Computed values

When orthorhombic BaS2Se2Ta2 in #25 is calculated with r2SCAN+rVV10, the shear modulus is 38 GPa and the Young's modulus is 97 GPa.
We ran r2SCAN meta-GGA on rhombohedral NaBrO3 (sodium bromate) in #161 and found that its shear modulus is 20 GPa and its Young's modulus is 50 GPa. Experimentally, NaBrO3 (cubic, P213) has a shear modulus of 16.68 GPa (single crystal, 298 K, Hill average of single-crystal constants, adiabatic, ultrasonic pulse).
We ran r2SCAN+rVV10 on tetragonal AgAlCd2Te4 in #121 and found that its shear modulus is 15 GPa and its Young's modulus is 41 GPa.
When rhombohedral B6Se in #166 is calculated with r2SCAN meta-GGA, the shear modulus is 129 GPa and the Young's modulus is 312 GPa.
We ran r2SCAN meta-GGA on orthorhombic Ca3N8SrTi3V in #25 and found that its shear modulus is 45 GPa and its Young's modulus is 122 GPa.
We ran r2SCAN+rVV10 on tetragonal AsB3CaLi in #139 and found that its shear modulus is 58 GPa and its Young's modulus is 142 GPa.
When trigonal Fe7Nb3Zr2 in #164 is calculated with DFT (PBEsol), the shear modulus is 69 GPa and the Young's modulus is 184 GPa.
When rhombohedral Mn2TiW2 in #166 is calculated with r2SCAN meta-GGA, the shear modulus is 79 GPa and the Young's modulus is 202 GPa.
We ran r2SCAN meta-GGA on wurtzite-stannite Cu2CdGeS4 in Pmn21 and found that its shear modulus is 30 GPa and its Young's modulus is 79 GPa.
We ran r2SCAN+U on tetragonal AgF6FeK in #82 and found that its shear modulus is 21 GPa and its Young's modulus is 55 GPa.
We ran r2SCAN meta-GGA on CoSi in P21/c and found that its shear modulus is 133 GPa and its Young's modulus is 337 GPa.
We ran r2SCAN meta-GGA on tetragonal ThFeCH in #131 and found that its shear modulus is 81 GPa and its Young's modulus is 206 GPa.
When tetragonal CdGeN2 (cadmium germanium nitride) in #122 is calculated with r2SCAN+rVV10, the shear modulus is 73 GPa and the Young's modulus is 191 GPa.
When TiMoO4F2 in P1 is calculated with r2SCAN+rVV10, the shear modulus is 43 GPa and the Young's modulus is 93 GPa.
When orthorhombic B2Mn4W in #65 is calculated with r2SCAN meta-GGA, the shear modulus is 131 GPa and the Young's modulus is 316 GPa.
When monoclinic CaFe2Ge2 in #12 is calculated with r2SCAN meta-GGA, the shear modulus is 55 GPa and the Young's modulus is 135 GPa.
When tetragonal O4Ti3 in #136 is calculated with r2SCAN+U, the shear modulus is 85 GPa and the Young's modulus is 217 GPa.
We ran r2SCAN+U on cubic B7Cu3O13 in #219 and found that its shear modulus is 91 GPa and its Young's modulus is 230 GPa.
We ran r2SCAN meta-GGA on cubic Ge5InN7 in #216 and found that its shear modulus is 103 GPa and its Young's modulus is 259 GPa.
When hexagonal CoFe3HfIn3O12 in #186 is calculated with r2SCAN+U, the shear modulus is 69 GPa and the Young's modulus is 185 GPa.
We ran r2SCAN meta-GGA on orthorhombic Al2O5Si in #55 and found that its shear modulus is 92 GPa and its Young's modulus is 235 GPa. In the lab, Al2O5Si (sillimanite, Pnma) shows a shear modulus of 91.5 GPa (298 K, Voigt-Reuss-Hill average) and a Young's modulus of 236 GPa (single crystal, isotropic average).
We ran DFT-LDA on monoclinic MnNb4S16Ta19 in #6 and found that its shear modulus is 74 GPa and its Young's modulus is 189 GPa.
We ran r2SCAN meta-GGA on tetragonal Mn7Nb3V2 in #123 and found that its shear modulus is 70 GPa and its Young's modulus is 174 GPa.
When BrF3 in Cmc21 is calculated with r2SCAN+rVV10, the shear modulus is 10 GPa and the Young's modulus is 26 GPa.
We ran r2SCAN meta-GGA on cubic Pd12TiY3 in #229 and found that its shear modulus is 63 GPa and its Young's modulus is 167 GPa.
We ran r2SCAN meta-GGA on rhombohedral CoZn in #166 and found that its shear modulus is 49 GPa and its Young's modulus is 133 GPa.
We ran r2SCAN meta-GGA on orthorhombic Co2Ga4Mn in #65 and found that its shear modulus is 76 GPa and its Young's modulus is 187 GPa.
When Co2B6O9F3(NO3) in P3 is calculated with r2SCAN+U+rVV10, the shear modulus is 34 GPa and the Young's modulus is 88 GPa.
When triclinic CoCrF7 in #1 is calculated with r2SCAN+U+rVV10, the shear modulus is 16 GPa and the Young's modulus is 39 GPa.
We ran r2SCAN+U on rhombohedral CuLiO2 in #166 and found that its shear modulus is 81 GPa and its Young's modulus is 203 GPa.
When orthorhombic Cu2OsZn3 in #65 is calculated with r2SCAN meta-GGA, the shear modulus is 69 GPa and the Young's modulus is 182 GPa.
When tetragonal Al16CrTi15 in #123 is calculated with r2SCAN meta-GGA, the shear modulus is 75 GPa and the Young's modulus is 183 GPa.